DFT results

At the PBEsol level, the (110) surface of CoNiB (space group Fmmm) (5.3 Å film) shows a γ$_{surf}$ of 3.0 J/m².

According to PBE, a (010)-oriented surface of monoclinic ordered Sn$_{0.5}$Ge$_{0.5}$O$_{2}$ (space group #14) (9.4 Å thick layer) has a γ$_{surf}$ of 0.9 J/m².

At the PBE+D3(BJ) level, the (0001) surface of corundum-type In2O3 (space group R-3c) (7.4 Å film) (remark: doubtful: it includes the strain energy of another functional's geometry) shows a γ$_{surf}$ of 1.3 J/m².

According to PET-OMat-S+D3(BJ) (machine-learned potential), a (11$\bar{2}$0)-oriented surface of trigonal ordered Ga$_{0.5}$Al$_{0.5}$As (space group #156) (6.0 Å thick layer) has a γ$_{surf}$ of 0.8 J/m².

According to r2SCAN, a (100)-oriented surface of tetragonal BaCdSbF (space group #129) (9.1 Å thick layer) has a γ$_{surf}$ of 0.6 J/m².

According to PBEsol, a (100)-oriented surface of monoclinic CoGe (space group #12) (5.7 Å thick layer) has a γ$_{surf}$ of 2.0 J/m².

In the lab, SiO2 (amorphous) shows a mean surface energy of 0.26 J/m² (siloxane (Si-O-Si) surface). According to PW91, a (001)-oriented surface of α-cristobalite SiO$_{2}$ (5.3 Å thick layer) (remark: doubtful: it includes the strain energy of another functional's geometry) has a γ$_{surf}$ of 1.9 J/m².

At the LAK level, a (100)-oriented surface of orthorhombic NbVO$_{5}$ (niobium vanadium oxide) (space group #31) (7.4 Å thick layer) (remark: doubtful: it includes the strain energy of another functional's geometry) shows a γ$_{surf}$ of 0.6 J/m².

At the PBEsol level, the (100) surface of AgCuSn (space group I4/mmm) (8.2 Å film) shows a γ$_{surf}$ of 1.0 J/m².

At the LDA level, a (100)-oriented surface of orthorhombic IrNiSi$_{2}$ (iridium nickel silicide) (space group #31) (7.0 Å thick layer) (remark: doubtful: it includes the strain energy of another functional's geometry) shows a γ$_{surf}$ of 2.3 J/m².

According to RPBE, a (100)-oriented surface of orthorhombic Nb$_{2}$VN$_{3}$ (niobium vanadium nitride) (space group #31) (8.7 Å thick layer) (remark: doubtful: it includes the strain energy of another functional's geometry) has a γ$_{surf}$ of 2.6 J/m².

At the PET-OMat-S (machine-learned potential) level, the (010) surface of Ca2SnGe (space group Amm2) (7.1 Å film) shows a γ$_{surf}$ of 0.8 J/m².

At the PBE level, a (100)-oriented surface of monoclinic RuNi intermetallic (space group #12) (16.7 Å thick layer) (remark: doubtful: it includes the strain energy of another functional's geometry) shows a γ$_{surf}$ of 2.4 J/m².

At the PBEsol level, a (10$\bar{1}$0)-oriented surface of δ-AuSn (space group #194) (3.8 Å thick layer) shows a γ$_{surf}$ of 0.6 J/m².

According to PBE, a (100)-oriented surface of tetragonal Ti$_{4}$O$_{5}$ (titanium oxide) (space group #87) (10.0 Å thick layer) has a γ$_{surf}$ of 1.2 J/m².

According to r²SCAN+SOC, a (11$\bar{2}$0)-oriented surface of rhombohedral Mg$_{2}$CdZn$_{2}$S$_{5}$ (magnesium cadmium zinc sulfide) (space group #160) (5.9 Å thick layer) (remark: doubtful: it includes the strain energy of another functional's geometry) has a γ$_{surf}$ of 0.6 J/m².

At the PBE level, a (111)-oriented surface of antifluorite Mg$_{2}$Si (18.3 Å thick layer) (remark: doubtful: it includes the strain energy of another functional's geometry) shows a γ$_{surf}$ of 0.6 J/m².

At the PBEsol level, a (001)-oriented surface of alpha-cristobalite GeO$_{2}$ (7.2 Å thick layer) shows a γ$_{surf}$ of 1.5 J/m².

According to EAM (force field), a (11$\bar{2}$0)-oriented surface of rhombohedral Co$_{2}$Ni$_{3}$Cu$_{2}$ intermetallic (space group #160) (5.0 Å thick layer) has a γ$_{surf}$ of 2.0 J/m².

According to PBE, a (11$\bar{2}$0)-oriented surface of trigonal PtCuGaAs (platinum copper gallium arsenide) (space group #156) (3.8 Å thick layer) (remark: doubtful: it includes the strain energy of another functional's geometry) has a γ$_{surf}$ of 0.7 J/m².

According to PET-OMAD-S (machine-learned potential), the (11-20) surface of geikielite (MgTiO3) (space group R-3) (5.1 Å film) has a γ$_{surf}$ of 1.3 J/m².

At the PBE level, a (110)-oriented surface of tetragonal Hf$_{3}$TiC$_{2}$N$_{2}$ (space group #99) (11.4 Å thick layer) shows a γ$_{surf}$ of 1.4 J/m².

At the MACE-MPA-0 (machine-learned potential) level, a (100)-oriented surface of tetragonal CsFe$_{2}$SiAs (space group #107) (3.7 Å thick layer) shows a γ$_{surf}$ of 0.8 J/m².

According to EAM (force field), a (110)-oriented surface of cubic TaMo intermetallic (space group #221) (9.0 Å thick layer) has a γ$_{surf}$ of 2.2 J/m².

According to r2SCAN, a (001)-oriented surface of monoclinic WMo$_{6}$ intermetallic (space group #12) (15.7 Å thick layer) (remark: doubtful: it includes the strain energy of another functional's geometry) has a γ$_{surf}$ of 3.3 J/m².

According to PBE, the (110) surface of Zr2CO (space group P4/mmm) (4.6 Å film) (remark: doubtful: it includes the strain energy of another functional's geometry) has a γ$_{surf}$ of 1.3 J/m².

At the PET-OMAD-S (machine-learned potential) level, a (100)-oriented surface of alpha-Nb$_{2}$C (space group #62) (10.9 Å thick layer) shows a γ$_{surf}$ of 3.0 J/m².

At the PBE level, a (001)-oriented surface of orthorhombic W$_{2}$Mo intermetallic (space group #69) (13.5 Å thick layer) shows a γ$_{surf}$ of 3.2 J/m².

Measurements on ZrO2 (monoclinic, P21/c) find a mean surface energy of 1.9 J/m² (surface enthalpy, derived from calorimetric data). At the PET-MAD-S 1.6 (machine-learned potential) level, the (010) surface of monoclinic ZrO2 (space group P21/c) (5.2 Å film) shows a γ$_{surf}$ of 2.5 J/m².

According to PBEsol, a (100)-oriented surface of orthorhombic TaWN$_{2}$ (tantalum tungsten nitride) (space group #44) (4.4 Å thick layer) (remark: doubtful: it includes the strain energy of another functional's geometry) has a γ$_{surf}$ of 3.1 J/m².

According to r2SCAN, a (100)-oriented surface of orthorhombic HfPtGe$_{2}$ (hafnium platinum germanide) (space group #31) (3.9 Å thick layer) (remark: doubtful: it includes the strain energy of another functional's geometry) has a γ$_{surf}$ of 1.3 J/m².

According to LDA, a (110)-oriented surface of tetragonal Ti$_{2}$AgIn intermetallic (space group #99) (9.3 Å thick layer) has a γ$_{surf}$ of 1.5 J/m².